Calculated properties

orthorhombic SrTi2O4 in Cmcm
functional: DFT (r2SCAN)
formation energy: -3.16 eV/atom

ThMnC in P42/mmc
functional: DFT (PBE)
formation energy: -0.18 eV/atom

tetragonal Nb4SiTe4 in I4/mmm
functional: r2SCAN+rVV10
formation energy: -0.67 eV/atom

DyPd2Ga in Pnma
functional: DFT (PBE)
formation energy: -0.89 eV/atom

orthorhombic Ca2Co2NiGe5 in Ibam
functional: DFT (r2SCAN)
formation energy: -0.40 eV/atom

orthorhombic chromium oxybromide (CrOBr) in Pmmn
functional: r2SCAN+U
formation energy: -1.71 eV/atom

orthorhombic cobalt chromate (CoCrO4) in Cmmm
functional: r2SCAN+U
formation energy: -1.48 eV/atom

KBaMnO4 in Pnma
functional: r2SCAN+U
formation energy: -2.24 eV/atom

tetragonal Zr5AlSn2 in I4/mcm
functional: DFT (r2SCAN)
formation energy: -0.59 eV/atom

trigonal YbAl2Ge2 in P-3m1
functional: DFT (r2SCAN)
formation energy: -0.50 eV/atom

Be2Sb2O7 in P-1
functional: DFT (r2SCAN)
formation energy: -2.01 eV/atom

rhombohedral Li6OF4 in R-3m
functional: r2SCAN+rVV10
formation energy: -2.83 eV/atom

NaNb2S4 in P3m1
functional: r2SCAN+rVV10
formation energy: -1.34 eV/atom

Ta3NbB4S2 in P3m1, no spin
functional: r2SCAN+rVV10
formation energy: -0.92 eV/atom

rock-salt InAs in Fm-3m
functional: DFT (PBE)
formation energy: -0.04 eV/atom
lab value: InAs (F-43m): formation enthalpy -58.6 kJ/mol (298 K)

cubic rubidium tetrafluoroborate (RbBF4) in F-43m
functional: DFT (r2SCAN)
formation energy: -3.22 eV/atom
lab value: RbBF4 (Pnma): formation enthalpy -1880 kJ/mol

MnInO3 in Pnma
functional: DFT (PBE)
formation energy: -1.53 eV/atom

orthorhombic SrCa2PN in Pnma
functional: DFT (r2SCAN)
formation energy: -1.16 eV/atom

cubic Ti3Ru in Fm-3m
functional: DFT (PBEsol)
formation energy: -0.28 eV/atom

Sc2PdAl3 in R-3m
functional: DFT (r2SCAN)
formation energy: -0.74 eV/atom

tetragonal KNiCoSe2 in I-4m2
functional: DFT (r2SCAN)
formation energy: -0.62 eV/atom

trigonal IrSeI in P3m1
functional: r2SCAN+rVV10
formation energy: -0.18 eV/atom

tetragonal Li2CuScO4 in I-4m2
functional: DFT (r2SCAN)
formation energy: -2.22 eV/atom

cubic Gd3InC in Pm-3m
functional: DFT (r2SCAN)
formation energy: -0.55 eV/atom

trigonal Ba2IrTaSe6 in P-3m1
functional: r2SCAN+rVV10
formation energy: -1.36 eV/atom

monoclinic Na6ZnSn2 in C2/m
functional: DFT (r2SCAN)
formation energy: -0.23 eV/atom

triclinic AgBe3AlTe5 in P1
functional: hybrid DFT (HSE06)
formation energy: -0.47 eV/atom

rhombohedral TlCoO2 in R32
functional: DFT (r2SCAN)
formation energy: -0.98 eV/atom

trigonal La2CCl2 in P-3m1
functional: r2SCAN+rVV10
formation energy: -1.68 eV/atom

hexagonal DyMn6Ge6 in P6/mmm
functional: DFT (r2SCAN)
formation energy: -0.29 eV/atom

trigonal HgSb2O6 in P-31m
functional: DFT (r2SCAN)
formation energy: -1.28 eV/atom

cubic Rb2NaIrH6 in Fm-3m
functional: r2SCAN+rVV10
formation energy: -0.43 eV/atom